Relaxed structures from a DFT study of the ligand transfer F* + AlCl3 → Cl* + AlFCl2, which hands Cl to a top Ga atom (originally bonded to 3 F and 2 O) on fluorinated β-Ga2O3(010), with 11.6 F per nm²

They can include metastable forms and reference structures, such as a clean host or a free molecule. Learned potentials proposed many of the starting structures, and made any amorphous part.

A slab (AlCl3F32Ga48O56), relaxed in r2SCAN+rVV10 with the first 48 atoms held:
140
Lattice="11.595 0 0 -2.9132 11.8541 0 0 0 27.5" pbc="T T F"
F 0.421 1.846 6.002
F 6.207 1.847 6.006
F 2.45 10.017 6.001
F 8.243 10.016 6
F 1.438 5.93 6.186
F 7.235 5.929 6.186
F 4.337 5.929 6.371
F 10.134 5.93 6.371
Ga 0.072 5.023 7.224
Ga 5.868 5.022 7.224
Ga 2.802 6.839 7.224
Ga 8.6 6.838 7.224
F 1.545 0.019 7.572
F 7.342 0.02 7.572
Ga 1.18 1.976 7.566
Ga 6.975 1.976 7.567
O 1.456 3.825 7.609
F 4.438 3.794 7.647
O 7.253 3.825 7.608
F 10.237 3.793 7.646
O 1.418 8.035 7.608
O 7.216 8.034 7.609
F -1.565 8.067 7.646
F 4.232 8.066 7.645
Ga 1.692 9.885 7.566
Ga 7.489 9.884 7.566
F 1.327 11.842 7.574
F 7.126 11.844 7.573
O 0.003 5.939 8.832
O 2.871 5.923 8.832
O 5.801 5.938 8.832
O 8.669 5.922 8.832
O 2.711 2.022 8.922
O 8.508 2.022 8.923
Ga 2.882 4.02 8.894
Ga 8.68 4.019 8.893
Ga -0.009 7.841 8.893
Ga 5.79 7.84 8.894
O 0.161 9.838 8.921
O 5.959 9.839 8.92
Ga 4.268 1.071 9.055
Ga 10.066 1.071 9.054
O 0.104 1.823 9.086
O 5.9 1.823 9.087
O 2.77 10.037 9.085
O 8.567 10.038 9.085
Ga -1.396 10.79 9.053
Ga 4.402 10.79 9.053
Ga -0.038 4.845 10.315
Ga 5.765 4.847 10.319
Ga 2.907 7.02 10.316
Ga 8.714 7.009 10.323
O 4.159 3.97 10.373
O 9.953 3.962 10.372
O -1.284 7.902 10.373
O 4.519 7.889 10.376
O 7.33 3.835 10.475
O 1.54 3.851 10.465
O 1.339 8.026 10.469
O 7.136 8.006 10.465
O 4.266 0.08 10.613
O 10.064 0.056 10.583
Ga 7.127 1.845 10.575
Ga 1.347 1.86 10.555
Ga 1.532 10.022 10.567
Ga 7.329 10 10.557
O -1.389 11.805 10.58
O 4.409 11.791 10.596
O 0.053 5.888 11.84
Ga 2.986 4.085 11.882
Ga 8.773 4.058 11.887
O 5.864 5.851 11.868
O 2.806 6.002 11.859
O 8.608 5.973 11.855
Ga -0.103 7.804 11.889
Ga 5.705 7.769 11.884
O 2.793 2.088 11.989
O 8.584 2.072 11.988
O 0.09 9.791 11.99
O 5.889 9.77 11.988
Ga 10.161 1.077 12.122
O 5.971 1.934 12.114
O 0.168 1.964 12.067
O 2.693 9.933 12.086
O 8.514 9.888 12.063
Ga -1.485 10.782 12.116
Ga 4.317 10.775 12.149
Ga 4.356 1.066 12.198
O 4.18 4.147 13.395
O 10.009 4.106 13.361
Ga 5.841 4.831 13.4
Ga 0.024 4.89 13.371
Ga 2.823 7.038 13.376
Ga 8.625 6.976 13.391
O -1.342 7.736 13.366
O 4.474 7.734 13.359
Ga 1.447 1.914 13.536
O 1.58 3.941 13.475
O 7.401 3.887 13.549
O 7.077 7.937 13.502
O 1.257 7.955 13.52
Ga 7.25 9.934 13.543
O 1.469 0.014 13.604
Ga 7.25 1.877 13.591
Ga 1.444 9.983 13.595
O 7.238 11.839 13.608
O 4.33 0.035 13.742
O 4.387 11.827 13.668
F 3.028 9.669 14.716
O 8.692 2.091 14.849
F -0.086 2.158 14.795
O 2.863 2.174 14.821
F 8.793 9.695 14.795
F 5.732 2.073 14.867
Ga 8.94 3.939 14.884
Ga 2.984 4.031 14.851
F 0.108 5.94 14.87
F 5.968 5.949 14.857
F 8.612 5.907 14.881
F 2.818 5.964 14.893
Ga -0.261 7.905 14.879
Ga 5.56 7.869 14.87
O 0.008 9.748 14.851
O 5.874 9.701 14.871
Ga 10.107 0.914 15.214
Ga -1.396 10.933 15.204
Ga 4.526 10.886 15.271
Ga 4.192 0.987 15.389
F 0.028 0.002 16.06
F 4.462 4.255 16.174
F 2.75 0.012 16.276
F 5.981 11.818 16.278
F 4.771 7.699 16.424
F 9.696 4.085 16.453
F -0.982 7.742 16.46
Cl 2.995 11.64 16.724
Cl 1.768 4.041 17.016
F 4.152 1.944 17.211
Al 3.811 3.569 17.629
Cl 4.487 4.172 19.472

A slab (AlCl3F32Ga48O56), relaxed in r2SCAN+rVV10 with the first 48 atoms held:
140
Lattice="11.595 0 0 -2.9132 11.8541 0 0 0 27.5" pbc="T T F"
F 0.421 1.846 6.002
F 6.207 1.847 6.006
F 2.45 10.017 6.001
F 8.243 10.016 6
F 1.438 5.93 6.186
F 7.235 5.929 6.186
F 4.337 5.929 6.371
F 10.134 5.93 6.371
Ga 0.072 5.023 7.224
Ga 5.868 5.022 7.224
Ga 2.802 6.839 7.224
Ga 8.6 6.838 7.224
F 1.545 0.019 7.572
F 7.342 0.02 7.572
Ga 1.18 1.976 7.566
Ga 6.975 1.976 7.567
O 1.456 3.825 7.609
F 4.438 3.794 7.647
O 7.253 3.825 7.608
F 10.237 3.793 7.646
O 1.418 8.035 7.608
O 7.216 8.034 7.609
F -1.565 8.067 7.646
F 4.232 8.066 7.645
Ga 1.692 9.885 7.566
Ga 7.489 9.884 7.566
F 1.327 11.842 7.574
F 7.126 11.844 7.573
O 0.003 5.939 8.832
O 2.871 5.923 8.832
O 5.801 5.938 8.832
O 8.669 5.922 8.832
O 2.711 2.022 8.922
O 8.508 2.022 8.923
Ga 2.882 4.02 8.894
Ga 8.68 4.019 8.893
Ga -0.009 7.841 8.893
Ga 5.79 7.84 8.894
O 0.161 9.838 8.921
O 5.959 9.839 8.92
Ga 4.268 1.071 9.055
Ga 10.066 1.071 9.054
O 0.104 1.823 9.086
O 5.9 1.823 9.087
O 2.77 10.037 9.085
O 8.567 10.038 9.085
Ga -1.396 10.79 9.053
Ga 4.402 10.79 9.053
Ga -0.032 4.848 10.32
Ga 5.759 4.848 10.32
Ga 2.907 7.015 10.319
Ga 8.705 7.013 10.319
O 4.156 3.965 10.373
O 9.956 3.972 10.374
O -1.286 7.896 10.371
O 4.513 7.892 10.373
O 1.535 3.841 10.471
O 7.334 3.85 10.467
O 1.334 8.017 10.472
O 7.134 8.015 10.466
O 4.263 0.063 10.591
O 10.062 0.06 10.585
Ga 1.346 1.842 10.564
Ga 7.138 1.857 10.559
Ga 1.53 10.008 10.565
Ga 7.339 10.005 10.562
O -1.395 11.783 10.61
O 4.406 11.801 10.584
Ga 2.979 4.066 11.889
Ga 8.776 4.086 11.885
O 0.07 5.875 11.86
O 5.865 5.872 11.858
O 2.809 5.984 11.853
O 8.613 6.001 11.864
Ga -0.117 7.792 11.884
Ga 5.693 7.784 11.887
O 2.788 2.072 11.981
O 8.592 2.088 11.975
O 0.083 9.783 12.003
O 5.88 9.776 11.976
Ga 4.362 1.079 12.139
Ga 10.16 1.082 12.124
O 0.183 1.937 12.09
O 5.967 1.958 12.081
O 2.696 9.912 12.083
O 8.504 9.896 12.085
Ga 4.307 10.779 12.125
Ga -1.491 10.789 12.189
O 4.219 4.125 13.361
O 10.016 4.118 13.361
Ga 0.055 4.854 13.384
Ga 5.858 4.86 13.39
Ga 2.832 6.989 13.383
Ga 8.627 7.02 13.397
O -1.313 7.719 13.391
O 4.451 7.754 13.36
Ga 7.262 1.909 13.544
O 1.61 3.914 13.521
O 7.408 3.899 13.506
O 7.052 7.944 13.522
O 1.283 7.952 13.517
Ga 7.207 9.956 13.547
O 7.277 0.013 13.609
O 10.112 0.005 13.614
Ga 1.445 1.879 13.579
Ga 1.421 9.969 13.576
O 4.346 0.013 13.654
O -1.465 11.828 13.726
O 2.89 2.114 14.797
F -0.113 2.169 14.8
F 5.717 2.184 14.824
F 8.485 5.88 14.832
O -0.048 9.735 14.849
F 2.965 9.735 14.803
O 5.794 9.743 14.837
F 8.703 9.716 14.797
O 8.664 2.121 14.856
Ga 3.13 3.96 14.868
Ga 8.932 3.961 14.872
F 0.06 5.929 14.9
F 2.764 5.925 14.875
F 5.85 5.934 14.878
Ga -0.147 7.87 14.868
Ga 5.527 7.897 14.877
Ga 10.051 0.925 15.223
Ga 4.329 0.974 15.243
Ga 4.445 10.954 15.226
Ga -1.465 10.88 15.378
F 5.981 0.035 16.087
F 11.502 0.049 16.108
F -1.69 7.567 16.111
F 5.825 11.852 16.266
F 9.689 4.176 16.434
F 3.849 4.092 16.454
F 4.797 7.765 16.458
Cl 3.076 0.118 16.88
Cl 0.919 7.912 17.105
F -1.645 9.876 17.162
Al -1.184 8.283 17.601
Cl 9.69 7.639 19.413

A slab (ClF31Ga48O56), relaxed in r2SCAN+rVV10 with the first 48 atoms held:
136
Lattice="11.595 0 0 -2.9132 11.8541 0 0 0 27.5" pbc="T T F"
F 0.421 1.846 6.002
F 6.207 1.847 6.006
F 2.45 10.017 6.001
F 8.243 10.016 6
F 1.438 5.93 6.186
F 7.235 5.929 6.186
F 4.337 5.929 6.371
F 10.134 5.93 6.371
Ga 0.072 5.023 7.224
Ga 5.868 5.022 7.224
Ga 2.802 6.839 7.224
Ga 8.6 6.838 7.224
F 1.545 0.019 7.572
F 7.342 0.02 7.572
Ga 1.18 1.976 7.566
Ga 6.975 1.976 7.567
O 1.456 3.825 7.609
F 4.438 3.794 7.647
O 7.253 3.825 7.608
F 10.237 3.793 7.646
O 1.418 8.035 7.608
O 7.216 8.034 7.609
F -1.565 8.067 7.646
F 4.232 8.066 7.645
Ga 1.692 9.885 7.566
Ga 7.489 9.884 7.566
F 1.327 11.842 7.574
F 7.126 11.844 7.573
O 0.003 5.939 8.832
O 2.871 5.923 8.832
O 5.801 5.938 8.832
O 8.669 5.922 8.832
O 2.711 2.022 8.922
O 8.508 2.022 8.923
Ga 2.882 4.02 8.894
Ga 8.68 4.019 8.893
Ga -0.009 7.841 8.893
Ga 5.79 7.84 8.894
O 0.161 9.838 8.921
O 5.959 9.839 8.92
Ga 4.268 1.071 9.055
Ga 10.066 1.071 9.054
O 0.104 1.823 9.086
O 5.9 1.823 9.087
O 2.77 10.037 9.085
O 8.567 10.038 9.085
Ga -1.396 10.79 9.053
Ga 4.402 10.79 9.053
Ga 5.764 4.848 10.322
Ga -0.036 4.851 10.323
Ga 2.907 7.013 10.322
Ga 8.707 7.01 10.323
O 4.157 3.971 10.375
O 9.956 3.968 10.373
O -1.285 7.893 10.373
O 4.514 7.891 10.374
O 7.334 3.844 10.472
O 1.538 3.851 10.469
O 1.337 8.017 10.471
O 7.133 8.011 10.469
O 4.262 0.066 10.595
O 10.063 0.058 10.585
Ga 1.343 1.859 10.558
Ga 7.139 1.852 10.563
Ga 1.533 10.009 10.563
Ga 7.329 10.001 10.559
O -1.392 11.802 10.585
O 4.409 11.793 10.594
Ga 2.983 4.081 11.89
Ga 8.783 4.069 11.891
O 0.063 5.878 11.861
O 5.863 5.866 11.866
O 2.808 5.995 11.866
O 8.608 5.983 11.861
Ga -0.112 7.792 11.891
Ga 5.688 7.78 11.891
O 2.79 2.086 11.988
O 8.587 2.079 11.985
O 0.084 9.781 11.985
O 5.882 9.774 11.988
Ga 4.361 1.08 12.146
Ga 10.16 1.079 12.125
O 5.975 1.943 12.084
O 0.166 1.968 12.072
O 2.697 9.917 12.084
O 8.506 9.892 12.072
Ga -1.488 10.781 12.125
Ga 4.311 10.78 12.146
O 4.221 4.113 13.367
O 10.021 4.113 13.367
Ga 0.054 4.873 13.397
Ga 5.858 4.852 13.398
Ga 2.814 7.008 13.399
Ga 8.618 6.988 13.398
O -1.349 7.747 13.367
O 4.451 7.748 13.367
Ga 1.436 1.92 13.549
O 1.612 3.925 13.52
O 7.413 3.902 13.534
O 7.06 7.936 13.52
O 1.259 7.958 13.534
Ga 7.237 9.94 13.55
O 1.454 0.015 13.613
Ga 7.243 1.901 13.571
Ga 1.429 9.959 13.571
O 7.219 11.846 13.614
O 4.315 0.011 13.658
O 4.357 11.849 13.657
F 5.671 2.121 14.778
O 8.671 2.099 14.849
F -0.107 2.157 14.803
F 3 9.739 14.779
F 8.779 9.703 14.8
O 0 9.761 14.849
O 2.83 2.135 14.856
Ga 8.944 3.948 14.885
Ga 3.134 3.978 14.88
F 2.783 5.925 14.883
F 5.89 5.935 14.883
F 8.581 5.909 14.88
F 0.091 5.952 14.88
Ga -0.272 7.912 14.885
Ga 5.537 7.882 14.88
O 5.842 9.724 14.856
Ga 10.081 0.92 15.219
Ga -1.408 10.942 15.22
Ga 4.178 0.942 15.26
Ga 4.495 10.919 15.26
F -0.001 0.003 16.068
F 2.767 0.028 16.281
F 5.912 11.832 16.281
F 3.923 4.081 16.433
F 9.708 4.087 16.447
F -1.036 7.774 16.447
F 4.746 7.777 16.432
Cl 5.796 0.003 16.692
